Compound; Space group; System; Functional; Remark; Substitution energy [eV]
LaLuCu2O2Se2; P4mm; As substituting for Se (site 2 of 2), 1 in 8; r2SCAN+D3(BJ); -; 1.25
CGaTi6; R-3; P-for-C substitution, 1-in-4 replacement; DFT-HSE06; doubtful: it includes the strain energy of another functional's geometry; 1.08
Mo3TiV8; P3m1; W-for-Mo substitution (next to 3 Mo, 1 Ti and 12 V), 1-in-9 replacement; SevenNet-l3i5 (machine-learned potential); -; 0.02
WO3; Pm-3m; Mn substituting for W, 1 in 8; DFT (LDA); doubtful; 6.04
Te5Zr; Cmcm; Co-for-Zr substitution, 1-in-6 replacement; rVV10; doubtful; 4.35
ε-InSe; P-6m2; Au-for-In substitution (site 2 of 2), 1-in-16 replacement; r2SCAN+rVV10; doubtful; 2.14
CuHfS4Sc; Imma; As-for-S substitution (next to 1 Cu, 1 Hf and 2 Sc), 1-in-16 replacement; r2SCAN+D3(BJ); -; 2.93
CaLaCo4Ge4; P4/mmm; Zr substituting for La, 1 in 4; DFT-r2SCAN; -; 0.89
InPt4Sr; F-43m; Tl-for-In substitution, 1-in-4 replacement; WC; doubtful: it includes the strain energy of another functional's geometry; 0.32
Zr2InAl; I-4m2; Ti substituting for Zr (site 1 of 2), 1 in 18; DFT-r2SCAN; -; 0.32
Br6CaNa2Sn; R3; Li-for-Na substitution (site 2 of 2), 1-in-6 replacement; DFT-r2SCAN; -; 0.20
Cu4Si3Sr2Zn; C222; As-for-Si substitution (4-fold site), 1-in-9 replacement; OFR2; doubtful: it includes the strain energy of another functional's geometry; -0.55
AsIn3Se4Zn; P1; Ge-for-In substitution (site 2 of 3), 1-in-12 replacement; DFT-r2SCAN; -; 1.83
Cu2Si2Sr; I4/mmm; Li-for-Cu substitution, 1-in-10 replacement; PET-MAD-S 1.6 (machine-learned potential); -; 0.01
HfSiO4; I41/amd; Pd substituting for Hf, 1 in 8; SevenNet-0 (machine-learned potential); doubtful; 11.98
Se5Te3Ti2Zr2; P1; As-for-Te substitution (site 2 of 3), 1-in-9 replacement; r2SCAN+D3(BJ); doubtful: it includes the strain energy of another functional's geometry; 0.94